Simulation summary

crystal & symmetry & system & functional & remark & result \\
\hline
diamond (carbon) & - & magnesium–sulfur defect pair (Mg$_{\mathrm{C}}$–S$_{\mathrm{C}}$), S = 1/2 center, net charge +1, symmetry ~C3v & r2SCAN on HSE06 geometries & - & total carbon spin population 0.85 electrons; total magnesium spin population 0.05 electrons; total sulfur spin population 0.10 electrons \\
alpha-quartz silicon(IV) oxide & - & carbon–zirconium defect pair (C$_{\mathrm{Si}}$–Zr$_{\mathrm{Si}}$), defect charge -1, electron spin 1/2, point symmetry ~C1 & r2SCAN on HSE06 geometries & a lower, rearranged state exists & total carbon spin population 0.65 electrons; total oxygen spin population 0.31 electrons; total silicon spin population 0.01 electrons; total zirconium spin population 0.04 electrons \\
4H-SiC & P63mc & Ir on Si's site, 4H polytype, charge -1, spin 1, on the hexagonal site of Si, about Cs symmetry & PBEsol on HSE06 geometries & the ground state is unsure & total carbon spin population 0.84 electrons; total iridium spin population 0.67 electrons; total silicon spin population 0.49 electrons \\
monoclinic HfO2 & P21/c & C on O's site next to Ti on Hf's site, charge -1, spin 1/2, on the O site with 4 Hf at a mean 2.20 Å, about C1 symmetry & r2SCAN on HSE06 geometries & this charge is never the stable one & total carbon spin population 0.69 electrons; total hafnium spin population 0.11 electrons; total oxygen spin population 0.22 electrons; total titanium spin population -0.02 electrons \\
monoclinic ZrO2 & P21/c & C on O's site next to Si on Zr's site, charge +3, spin 1/2, on the O site with 3 Zr at a mean 2.09 Å, about C1 symmetry & HSE & - & total carbon spin population 0.55 electrons; total oxygen spin population 0.29 electrons; total silicon spin population 0.02 electrons; total zirconium spin population 0.13 electrons \\
diamond-cubic Ge & Fd-3m & C on Ge's site next to a vacancy of Ge, at the measured lattice, charge -3, spin 1/2, about Cs symmetry & DD-PBE0 on HSE06 geometries & - & total carbon spin population 0.44 electrons; total germanium spin population 0.56 electrons \\
beta-gallium sesquioxide & C2/m & carbon–sulfur defect pair (C$_{\mathrm{O}}$–S$_{\mathrm{O}}$), +1 charge state, spin-1/2, at O sites with 3 and 3 Ga neighbors at average distances of 1.91 and 1.91 Å respectively, near-C1 symmetry & r2SCAN on HSE06 geometries & this charge is never the stable one & total carbon spin population 0.65 electrons; total gallium spin population 0.08 electrons; total oxygen spin population 0.16 electrons; total sulfur spin population 0.11 electrons \\
HfZrO4 & Pc & C on O's site next to Sc on Hf's site, polar orthorhombic phase, Hf and Zr in alternate (001) planes, charge +2, spin 1/2, on the O site with 1 Hf and 2 Zr at a mean 2.11 Å, about C1 symmetry & DD-PBE0 on HSE06 geometries & - & total carbon spin population 0.53 electrons; total hafnium spin population 0.00 electrons; total oxygen spin population 0.27 electrons; total scandium spin population 0.08 electrons; total zirconium spin population 0.12 electrons \\